CHGNet 0.3.0 (machine-learned potential) run on FeAlO4 (I41md) finished: bulk modulus = 128 GPa
MACE-MPA-0 (machine-learned potential) run on Co2PtNi2Al5 (I4mm) finished: bulk modulus = 178 GPa
HSE06 run on Li2SrCrO4 (I-42m) finished: bulk modulus = 88 GPa
N12 run on Sn2PbCdSe4 (Cmmm) finished: bulk modulus = 52 GPa
r2SCAN run on CrPtF6 (P-1), lattice parameters set to CuPtF6 values finished: bulk modulus = 52 GPa
SevenNet-0 (machine-learned potential) run on UCuBi2 (P4/nmm) (remark: not the ground state) finished: bulk modulus = 67 GPa
vdW-DF-cx run on Cs4HgP2 (R-3m) finished: bulk modulus = 20 GPa
PET-OMat-S (machine-learned potential) run on TaTiV5Pd (Immm) finished: bulk modulus = 169 GPa
PET-OMat-S (machine-learned potential) run on Y4InS3 (I4/mmm) finished: bulk modulus = 72 GPa
PBEsol run on NbTi4N5 (I4/mmm) finished: bulk modulus = 307 GPa
SevenNet-0 (machine-learned potential) run on B1 KCl finished: bulk modulus = 13 GPa; vs observed: bulk modulus 17.35 GPa (295 K)
PBEsol run on MgLa2SiO6 (R-3) finished: bulk modulus = 176 GPa